{"compound": "monoclinic ordered Hf0.5Zr0.5S1.5Se0.5", "space_group": "#6", "system": "under uniaxial strain of +1% in the [001] direction", "method": "rVV10", "strain energy Es [meV atom⁻¹]": 0.861, "uniaxial stress (tension positive) [GPa]": 1.163}
{"compound": "trigonal ordered Ga0.25Al0.75As0.5Sb0.5", "space_group": "#156", "system": "under +1.12% shear between [0001] and [11-20]", "method": "GGA-PBEsol", "strain energy Es [meV atom⁻¹]": 0.258, "stress in shear [GPa]": 0.287}
{"compound": "β-Al2TiO5", "space_group": "Cmcm", "system": "-1% uniaxial strain along [001]", "method": "r²SCAN", "strain energy Es [meV atom⁻¹]": 0.785, "uniaxial stress (tension positive) [GPa]": -2.512}
{"compound": "chalcopyrite-type zinc tin antimonide", "system": "+2.4% equibiaxial strain in (001)", "method": "HSE", "strain energy Es [meV atom⁻¹]": 8.028, "average in-plane normal stress (+ tensile, − compressive) [GPa]": 1.856}
{"compound": "rhombohedral Ba2LaRuO6", "space_group": "#148", "system": "-0.75% equibiaxial strain in (0001)", "method": "SevenNet-0 (machine-learned potential)", "remark": "not the ground state", "strain energy Es [meV atom⁻¹]": 0.863, "average in-plane normal stress (+ tensile, − compressive) [GPa]": -1.121}
{"compound": "trigonal La3LuO6", "space_group": "#156", "system": "under uniaxial strain of +2.4% in the [0001] direction", "method": "GGA-PBEsol", "strain energy Es [meV atom⁻¹]": 2.702, "uniaxial stress (tension positive) [GPa]": 2.417}
{"compound": "SiGeN2O", "space_group": "P1", "system": "-0.75% biaxial strain in the (001) plane", "method": "GGA-PBEsol", "strain energy Es [meV atom⁻¹]": 0.931, "average in-plane normal stress (+ tensile, − compressive) [GPa]": -1.601}
{"compound": "rhombohedral H4PbNCl3", "space_group": "#146", "system": "under +3.38% shear between [1-100] and [0001]", "method": "r²SCAN", "strain energy Es [meV atom⁻¹]": 0.738, "stress in shear [GPa]": 0.355}
{"compound": "rhombohedral ordered Mg0.2Zn0.8S0.8Se0.2", "space_group": "#160", "system": "+3% equibiaxial strain in (0001)", "method": "SOGGA", "strain energy Es [meV atom⁻¹]": 14.47, "average in-plane normal stress (+ tensile, − compressive) [GPa]": 3.796}
{"compound": "rhombohedral Sb2S2Te", "space_group": "#166", "system": "+0.75% equibiaxial strain in (0001)", "method": "r2SCAN+D3(BJ)", "strain energy Es [meV atom⁻¹]": 0.874, "average in-plane normal stress (+ tensile, − compressive) [GPa]": 0.714}
{"compound": "monoclinic ordered Sn0.1Si0.3Ge0.6", "space_group": "#8", "system": "under +3.38% shear between [010] and [100]", "method": "r²SCAN", "strain energy Es [meV atom⁻¹]": 3.528, "stress in shear [GPa]": 1.453}
{"compound": "rhombohedral ordered InSe0.75S0.25", "space_group": "#160", "system": "under uniaxial strain of -0.5% in the [11-20] direction", "method": "r2SCAN+D3(BJ)", "strain energy Es [meV atom⁻¹]": 0.140, "uniaxial stress (tension positive) [GPa]": -0.315}